Compound	Space group	System	Method	Remark	Result
(10-11)-oriented yttrium hypocarbide electride surface	-	9.1 Å slab	MS-B86bl	doubtful: it includes the strain energy of another functional's geometry	surface energy 1.17 J m⁻²
(0 1 0)-oriented Al₄GaP₂Sb₃ surface	Cm	6.2 Å slab	HSE03	doubtful: it includes the strain energy of another functional's geometry	surface energy 0.69 J m⁻²
Pb3GeO8	P2	-	TM	-	volume per atom 12.7 Å^3/atom
RhPCl2	-	As substituting for P in a sheet, 1 in 9	PBEsol	doubtful	ionization energy 6.85 eV
ordered GaTe₀.₃₇₅Se₀.₆₂₅	Cm	neutral Cu interstitial (Cuᵢ), supercell of 32 atoms	r2SCAN+D3(BJ)	-	maximum atomic displacement in the host lattice 0.140 Å
(0 1 0)-oriented Ga₂Ge₂O₇ surface	C2/m	12.8 Å slab	HSE12	-	CBM depth below vacuum 4.38 eV
In₄NAs₂Sb	R3m	neutral N on the As site (NAs) (site 1 of 2), supercell of 32 atoms	r2SCAN+SOC	-	near-Fermi-level density of states (DOS, window half-width ≈ 0.4 eV) 0.130 states/eV per atom
NaY2AgSe4	P2/m	neutral Ag-on-Y antisite (site 1 of 2), 32-atom cell	HSE06	-	calculated largest energy gap near the Fermi level 1.959 eV; calculated HOMO-LUMO gap 0.000 eV
CuSiO₃ (copper(II) metasilicate)	Pmma	Cr substitutional on Si (CrSi), 1 out of 8	r2SCAN+rVV10	not the ground state	total spin moment m_s of the cell 10 Bohr magnetons
Nb₃TaTi	P-1	neutral Ti on the Nb site (TiNb) (next to 4 Nb, 2 Ta and 2 Ti), 30-atom host supercell, chemical potentials taken from the elemental phases	r²SCAN	-	defect formation enthalpy ΔH_f 0.16 eV
AuSe6Br2	P-1	Cl substituting for Br, 1 in 6	r²SCAN	doubtful: the average over energy may be far from the value at the Fermi level itself, and can even change the other way	near-Fermi-level density of states (DOS, window half-width ≈ 0.4 eV) 0.290 states/eV per atom
SnTaTi₂	P4/mmm	-	r²SCAN	-	volume per atom 18.1 Å^3/atom
Fe₃W₂Si	P6₃/mmc	Hf substitutional on W (HfW), 25% Hf doping	PBEsol+DMFT	-	maximum dynamically screened moment of a d shell in the paramagnetic state 0.848 Bohr magnetons; maximum instantaneous local moment of a d shell 1.907 Bohr magnetons
Al₇Ag₃	-	(110)-oriented film, slab thickness ca. 12 Å, Miller indices {551} in the underlying cubic lattice, Co substitution at the outermost Al positions	PBEsol	-	mean nearest-neighbour distance 2.592 Å; geometric thickness (center to center of the outermost atoms) 9.680 Å; shortest interatomic distance between a substituted site and the remainder of the film 2.279 Å
Rb2LiCrBr6	P-3m1	-	r2SCANh	-	calculated largest energy gap near the Fermi level 2.856 eV; calculated HOMO-LUMO gap 2.856 eV; max. atomic spin moment m_s 2.996 Bohr magnetons
VZr₂NaF₁₁	C2/m	-	PBEsol	-	max. atomic spin moment m_s 2.280 Bohr magnetons
Zr₂HfAl₄C₆	R-3m	-	HSE06	-	calculated band gap 0.00 eV
La2Fe2P2N	C2/m	(110) surface, 3.5 Å film	HSE06	doubtful: it includes the strain energy of another functional's geometry	surface energy 1.13 J m⁻²
(1 1 0)-oriented AgAu surface	Pmma	12.2 Å slab	AM05	-	vacuum work function 4.55 eV
Rh₇PdMo	Imm2	-	MACE-MPA-0 (machine-learned potential)	-	incompressibility 252 GPa
Chevrel-phase Mo₆NpSe₈	-	Ta substitutional on Mo (TaMo), 1 out of 12	PBEsol	-	cell length a 9.246 Å; c 11.89 Å; mean dopant–neighbour distance over the 9 closest atoms 2.680 Å; volumetric strain based on volume per atom 0.406 %
(1 1 0)-oriented AgMg₃Ba₄ surface	P4/mmm	8.9 Å slab	HISS	-	near-Fermi-level density of states (DOS, window half-width ≈ 0.2 eV) 0.963 states/eV per atom
(1 1 0)-oriented Zn₄Au₅Ge surface	P4/mmm	6.8 Å slab	optPBE-vdW	doubtful: it includes the strain energy of another functional's geometry	surface energy 0.60 J m⁻²
TiZr₄HfN₆	P3m1	Se substitutional on N (SeN) (site 1 of 6), 1 out of 18	BEEF-vdW	-	near-Fermi-level density of states (DOS, window half-width ≈ 0.4 eV) 0.359 states/eV per atom
ordered AlAs₀.₇₅Sb₀.₂₅	I-42m	Bi substitutional on Sb (BiSb), 1 out of 4	HSE06	-	energy of substitution 0.64 eV
CoBaF₆	R-3m	-	r2SCAN+SOC	-	net magnetic moment μ 0.62 Bohr magnetons per atom
Rh₃Zr₂Hf	-	(001)-oriented film, roughly 15 angstroms thick, using the ordered phase's crystallographic axes	PBEsol	-	cell length a 3.240 Å; length of lattice vector b 4.343 Å; mean nearest-neighbour distance 2.692 Å; geometric thickness (center to center of the outermost atoms) 12.41 Å
Sc2Fe3Ir	R-3m	neutral Sc-on-Fe antisite, 24-atom cell, from the pure elements	PET-OMat-S (machine-learned potential)	-	defect formation enthalpy ΔH_f 1.03 eV
Ni₇Fe	I4/mmm	neutral Ni vacancy (VNi) (next to 12 Ni), supercell of 32 atoms	r²SCAN	doubtful: the average over energy may be far from the value at the Fermi level itself, and can even change the other way	electron spin polarization in an energy window around E_F -67.49 %
ordered ScTe₀.₅Se₀.₅	P4/mmm	-	r²SCAN	-	volume per atom 23.2 Å^3/atom
Pd2Au3In3	P31m	-	r²SCAN	-	cell length a 7.197 Å; c 3.294 Å
hexagonal SnPt	-	Zn substitutional on Sn (ZnSn), 1 out of 24	vdW-DF2	-	near-Fermi-level density of states (DOS, window half-width ≈ 0.4 eV) 0.464 states/eV per atom